An O atom (bonded to 3 In; 3.33 Å from the defect) at interstitial H (charge -1; as H on metal; nearest metals Zn at 1.7 Å, In at 1.9 Å, In at 3.0 Å, In at 3.3 Å and Ga at 3.4 Å) in amorphous In-Ga-Zn oxide (In:Ga:Zn = 3:1:1) was studied in LAK on r2SCAN geometries (remark: such values missed their lab check; a learned potential made the glass; usually not the lowest form at this charge), where its nuclear quadrupole coupling constant C_Q of ¹⁷O equals 5.28 MHz. An O atom (bonded to 2 In and 2 Zn at 1.90 to 2.35 Å) in amorphous indium gallium zinc oxide with an atomic ratio of In:Ga:Zn = 4:2:3 (defect-free, quenched sample 5) was studied in HSE06 on r2SCAN geometries (remark: such values missed their lab check; a learned potential made the glass), where its nuclear quadrupole coupling constant C_Q of ¹⁷O equals 1.19 MHz. An O atom (bonded to 2 In and 2 Zn; 2.80 Å from the defect) at an O vacancy (charge 0; the missing O was bonded to 1 In and 3 Zn; nearest metals Zn at 1.4 Å, Zn at 1.8 Å, Zn at 1.9 Å, In at 2.3 Å and Zn at 3.0 Å) in amorphous In-Zn-O with In:Zn = 1:1 was studied in HSE06 on r2SCAN geometries (remark: such values missed their lab check; a learned potential made the glass), where its nuclear quadrupole coupling constant C_Q of ¹⁷O equals 2.71 MHz. An O atom (neighbours Ga at 1.84 Å (which has 4 O), Zn at 1.88 Å (3 O), In at 2.15 Å (5 O); 2.98 Å from the defect) at an O vacancy (charge +2; the missing O was bonded to 1 In, 1 Ga and 1 Zn; nearest metals In at 2.2 Å, Zn at 2.2 Å, Ga at 2.8 Å, Zn at 3.1 Å and In at 3.5 Å) in a-InGaZnO4 at a low density of 5.24 g/cm³ was studied in HSE06 on r2SCAN geometries (remark: such values missed their lab check; a learned potential made the glass; includes a lasting rearrangement of the glass), where its nuclear quadrupole coupling constant C_Q of ¹⁷O equals 6.05 MHz and its quadrupole asymmetry parameter η equals 0.33. An O atom (bonded to 2 Ga at 1.81 to 1.83 Å) in amorphous indium gallium zinc oxide with an atomic ratio of In:Ga:Zn = 3:2:1 (defect-free, quenched sample 1) was studied in r2SCAN with semicore states (remark: such values missed their lab check; a learned potential made the glass), where its nuclear quadrupole coupling constant C_Q of ¹⁷O equals 4.90 MHz. An O atom (bonded to 3 In and 1 Ga at 1.88 to 2.25 Å) in amorphous indium gallium zinc oxide with an atomic ratio of In:Ga:Zn = 5:1:3 (defect-free, quenched sample 2) was studied in r2SCAN with semicore states (remark: such values missed their lab check; a learned potential made the glass), where its nuclear quadrupole coupling constant C_Q of ¹⁷O equals 2.26 MHz. Within LAK on r2SCAN geometries, an O atom (bonded to 3 Ga and 1 Zn at 1.84 to 2.27 Å) in amorphous indium gallium zinc oxide with an atomic ratio of In:Ga:Zn = 1:2:1 (defect-free, quenched sample 3) (remark: such values missed their lab check; a learned potential made the glass) is found to have a nuclear quadrupole coupling constant C_Q of ¹⁷O of 3.97 MHz. An O atom (bonded to 2 In and 1 Ga at 1.85 to 2.17 Å) in amorphous In-Ga oxide (In:Ga = 3:1) (defect-free, quenched sample 1) was studied in r²SCAN (remark: such values missed their lab check; a learned potential made the glass), where its nuclear quadrupole coupling constant C_Q of ¹⁷O equals 4.27 MHz and its quadrupole asymmetry parameter η equals 0.28.